Ca$_2$Pd$_3$Cu [R-3m, rhombohedral] by r²SCAN → density 7.040 g/cm³, mean distance to the nearest neighbour 2.753 Å, lattice constant a 5.505 Å, lattice constant c 12.48 Å, mean distance from the Cu site to its 6 nearest neighbours 2.618 Å
AuSn [Cmcm, orthorhombic] by r²SCAN → density 11.84 g/cm³, lattice constant a 4.072 Å, lattice constant b 10.99 Å, lattice constant c 3.959 Å; vs experimental value: AuSn (δ, NiAs type, P63/mmc): density 11.74 g/cm³
NbZnI$_4$ [C2/m, monoclinic] by r²SCAN+D3(BJ) → density 5.815 g/cm³, mean distance to the nearest neighbour 2.826 Å, lattice constant a 14.90 Å, lattice constant b 3.849 Å, lattice constant c 7.386 Å, β of the conventional cell 116.2 °
TiN [P6$_3$/mmc, hexagonal] by r²SCAN → density 4.594 g/cm³, mean distance to the nearest neighbour 2.020 Å, lattice constant a 3.499 Å, lattice constant c 4.218 Å, shortest distance from Ti to another atom 2.020 Å; vs experimental value: TiN (cubic (fcc), Fm-3m): density 5.4 g/cm³
Cu$_2$HgSiSTeSe$_2$ [Cm, monoclinic] by r²SCAN → density 6.097 g/cm³, mean distance to the nearest neighbour 2.333 Å, lattice constant a 8.184 Å, lattice constant b 8.171 Å, lattice constant c 6.760 Å, β of the conventional cell 125.8 °
BaLu$_2$O$_4$ [Cmcm, orthorhombic] by r²SCAN → density 8.720 g/cm³, mean distance to the nearest neighbour 2.270 Å, lattice constant a 3.360 Å, lattice constant b 11.07 Å, lattice constant c 11.29 Å, mean distance from the Lu site to its 6 nearest neighbours 2.267 Å
SrTaN$_2$ [R-3m, rhombohedral] by GGA-PBEsol → density 9.541 g/cm³, mean distance to the nearest neighbour 2.268 Å, lattice constant a 3.198 Å, lattice constant c 17.48 Å, mean distance from the Sr site to its 6 nearest neighbours 2.559 Å
YBr$_3$ [C2/m, monoclinic] by r²SCAN+rVV10 → density 3.962 g/cm³, mean distance to the nearest neighbour 2.794 Å, lattice constant a 7.080 Å, lattice constant b 12.23 Å, lattice constant c 6.780 Å, β of the conventional cell 110.3 °; vs experimental value: YBr3 (FeCl3 type, R-3): density 3.95 g/cm³
YTiN2 [R-3m] by r²SCAN → density 5.834 g/cm³, mean distance to the nearest neighbour 2.227 Å, lattice constant a 3.196 Å, lattice constant c 15.90 Å, mean distance from the Ti site to its 6 nearest neighbours 2.177 Å
Ni$_4$Ag [R-3m, rhombohedral] by GGA-PBEsol → density 9.692 g/cm³, mean distance to the nearest neighbour 2.454 Å, lattice constant a 2.564 Å, lattice constant c 30.94 Å, mean distance from the Ni site to its 12 nearest neighbours 2.532 Å
ReO3-type CaZrF$_6$, +0.8% biaxial strain in the (001) plane by r²SCAN → density 2.583 g/cm³, mean distance to the nearest neighbour 2.047 Å, shortest distance from Ca to its first shell of neighbours 2.247 Å, longest distance from Ca to its first shell of neighbours 2.279 Å, strain normal to the (001) plane -0.105 %
PrIrPt [Imma, orthorhombic] by GGA-PBEsol → density 16.13 g/cm³, mean distance to the nearest neighbour 2.824 Å, lattice constant a 5.319 Å, lattice constant b 5.384 Å, lattice constant c 7.594 Å, mean distance from the Pr site to its 16 nearest neighbours 3.176 Å
Nb$_3$V$_3$C$_5$N [P4/mmm, tetragonal] by r²SCAN → density 6.878 g/cm³, mean distance to the nearest neighbour 2.147 Å, lattice constant a 3.071 Å, lattice constant c 12.94 Å, mean distance from the Nb site to its 6 nearest neighbours 2.167 Å
Ba$_2$HfZrN$_4$ [I-4, tetragonal] by r²SCAN → density 6.461 g/cm³, mean distance to the nearest neighbour 2.235 Å, lattice constant a 5.980 Å, lattice constant c 8.629 Å, mean distance from Zr to its 4 nearest neighbours 2.077 Å, mean distance from Hf to its 4 nearest neighbours 2.055 Å
Cs$_2$RbAsF$_6$ [Fm-3m, cubic], +1.6% uniaxial strain along [110] by HSE → density 4.154 g/cm³, mean distance to the nearest neighbour 2.376 Å, shortest distance from Cs to its first shell of neighbours 3.335 Å, longest distance from Cs to its first shell of neighbours 3.434 Å, mean transverse strain -0.569 %
CuAgWS$_4$ [I222, orthorhombic] by r²SCAN+rVV10 → density 5.105 g/cm³, mean distance to the nearest neighbour 2.285 Å, lattice constant a 5.438 Å, lattice constant b 5.862 Å, lattice constant c 9.865 Å, mean distance from Cu to its 4 nearest neighbours 2.285 Å
TaAl [Cmmm, orthorhombic] by r²SCAN → density 10.43 g/cm³, mean distance to the nearest neighbour 2.821 Å, lattice constant a 3.844 Å, lattice constant b 4.129 Å, lattice constant c 4.173 Å, mean distance from the Ta site to its 12 nearest neighbours 2.864 Å
Rb2LiInF6 [Fm-3m] by r²SCAN → density 4.588 g/cm³, mean distance to the nearest neighbour 2.263 Å, lattice constant a 8.381 Å, mean distance from the In site to its 6 nearest neighbours 2.085 Å
AgAlSTe [I2$_1$2$_1$2$_1$, orthorhombic] by r²SCAN → density 4.777 g/cm³, mean distance to the nearest neighbour 2.450 Å, lattice constant a 5.893 Å, lattice constant b 6.280 Å, lattice constant c 11.06 Å, mean distance from the Al site to its 4 nearest neighbours 2.439 Å
Li$_2$BiSbTe$_4$ [P2/m, monoclinic] by r²SCAN → density 6.056 g/cm³, mean distance to the nearest neighbour 3.055 Å, lattice constant a 7.540 Å, lattice constant b 4.364 Å, lattice constant c 7.557 Å, β of the conventional cell 109.5 °
Ba2CaTe3 [P-3m1] by r²SCAN → density 4.828 g/cm³, mean distance to the nearest neighbour 3.386 Å, lattice constant a 4.830 Å, lattice constant c 11.88 Å, mean distance from the Te site to its 6 nearest neighbours 3.423 Å
Ti$_4$MoAl$_3$ [I4/mmm, tetragonal] by r²SCAN → density 4.796 g/cm³, mean distance to the nearest neighbour 2.724 Å, lattice constant a 4.416 Å, lattice constant c 13.08 Å, mean distance from the Ti site to its 14 nearest neighbours 2.930 Å
CaPdSn [P4/nmm, tetragonal] by r²SCAN → density 5.998 g/cm³, mean distance to the nearest neighbour 2.857 Å, lattice constant a 4.622 Å, lattice constant c 6.874 Å, mean distance from the Pd site to its 4 nearest neighbours 2.716 Å
Mg$_2$CdZnO$_4$ [P-42m, tetragonal] by r²SCAN → density 4.697 g/cm³, mean distance to the nearest neighbour 2.006 Å, lattice constant a 4.691 Å, lattice constant c 4.665 Å, mean distance from the O site to its 4 nearest neighbours 2.031 Å